UK<sub>2</sub>I<sub>2</sub>Br<sub>4</sub> (space group C2/m) | r2SCAN+U | band centre from the valence band top (filled shells, I 5p): -1.08 eV | electrons per atom (filled shells, Br 4p): 5.4 | band centre from the valence band top (filled shells, Br 4p): -1.98 eV
Ti<sub>2</sub>O(PO<sub>4</sub>)<sub>2</sub>·H<sub>2</sub>O (space group P2<sub>1</sub>) | r2SCAN shifted to the HSE06 gap | onset of direct absorption at 1 per μm: 4.71 eV | theoretical onset above band gap: 0.04 eV | onset of direct absorption at 10 per μm: 4.87 eV | direct absorption at 589 nm: 0.00 per μm | efficiency of an ideal solar cell 0.5 μm thick by direct absorption: 0.0 %
Fe<sub>4</sub>MoNb (space group F-43m) | r²SCAN | site moments (Nb): -0.24 μB | site moments (Mo): 0.40 μB | site moments (Fe): 2.57 μB
V<sub>4</sub>Mn<sub>3</sub>CaO<sub>12</sub> (space group C2/m) | r2SCAN+U | states at the Fermi level per eV per atom of its element (Ca 3d): 0.005 | states at the Fermi level per eV per atom of its element (Mn 3d): 0.012 | states at the Fermi level per eV per atom of its element (V 3d): 0.17 | states at the Fermi level per eV per atom of its element (O 2p): 0.018